{"formula": "Ir2Ni (110)", "sg": "Immm", "case": "thickness t = 13.0 Å", "xc": "PBEsol", "near-Fermi-level density of states (DOS, window half-width ≈ 0.2 eV) [states/eV per atom]": 1.200}
{"formula": "Hf2NiSi2", "sg": "C2/m", "case": "neutral vacancy on the Ni sublattice (V_Ni), 30-atom cell, chemical potentials of the pure elements", "xc": "PBEsol", "formation energy [eV]": 2.06}
{"formula": "SnSi5", "sg": "Cmc21", "case": "Ga substituting for Si (site 2 of 5), 1 in 30", "xc": "OFR2", "near-Fermi-level density of states (DOS, window half-width ≈ 0.4 eV) [states/eV per atom]": 0.080}
{"formula": "Ta8Pd", "sg": "I4/mmm", "xc": "HSE03", "theoretical VBM–CBM gap [eV]": 0.00}
{"formula": "PtNi2Ga (100)", "sg": "I-4m2", "case": "thickness t = 3.7 Å", "xc": "optB88-vdW", "near-Fermi-level density of states (DOS, window half-width ≈ 0.2 eV) [states/eV per atom]": 1.266}
{"formula": "ordered MgIn0.5Ga0.5", "sg": "P4/mmm", "case": "neutral vacancy on the Ga sublattice (V_Ga), 32-atom host supercell", "xc": "rVV10", "near-Fermi-level density of states (DOS, window half-width ≈ 0.4 eV) [states/eV per atom]": 0.413}
{"formula": "Hf2VS2Se4", "sg": "Cm", "case": "2D sheet, 2-layer slab", "xc": "vdW-DF2", "near-Fermi-level density of states (DOS, window half-width ≈ 0.2 eV) [states/eV per atom]": 0.460, "near-E_F spin polarization [%]": 83.46, "maximum site-projected spin moment [μB]": 1.181}
{"formula": "Sc3As2S (010)", "sg": "Immm", "case": "thickness t = 10.7 Å", "xc": "LDA", "remark": "doubtful", "near-Fermi-level density of states (DOS, window half-width ≈ 0.2 eV) [states/eV per atom]": 0.273}
{"formula": "NbRhAu (110)", "sg": "I4mm", "case": "thickness t = 9.5 Å", "xc": "r²SCAN+SOC", "surface energy σ [J m-2]": 1.63}
{"formula": "TiNb2Mo6", "sg": "P-1", "xc": "LDA", "remark": "doubtful: it includes the strain energy of another functional's geometry", "formation enthalpy [eV/atom]": -0.10}
{"formula": "TiGe", "sg": "Cmcm", "xc": "vdW-DF2", "remark": "doubtful: it includes the strain energy of another functional's geometry", "formation enthalpy [eV/atom]": -0.26}
{"formula": "WSi3C4 (010)", "sg": "Cm", "case": "thickness t = 4.6 Å", "xc": "PET-OMAD-S (machine-learned potential)", "surface energy σ [J m-2]": 2.23}
{"formula": "Li7NbO6", "sg": "R3", "xc": "r²SCAN", "cell parameter a [Å]": 5.510, "unit-cell parameter c [Å]": 14.56}
{"formula": "Li2BaSrBi2 (11-20)", "sg": "P-3m1", "case": "thickness t = 7.4 Å", "xc": "HSE12s", "ionization potential [eV]": 3.78}
{"formula": "Hf8Al (001)", "sg": "I4/mmm", "case": "thickness t = 8.5 Å", "xc": "PBEsol", "near-Fermi-level density of states (DOS, window half-width ≈ 0.2 eV) [states/eV per atom]": 1.263}
{"formula": "Ta2Mo2S5Se3", "sg": "P3m1", "case": "neutral vacancy on the Se sublattice (V_Se) (site 2 of 3), 48-atom host supercell", "xc": "PBEsol+DMFT", "highest long-lived on-site d-electron moment in the paramagnetic (PM) phase [μB]": 0.055, "max. d-shell μ_inst [μB]": 1.786}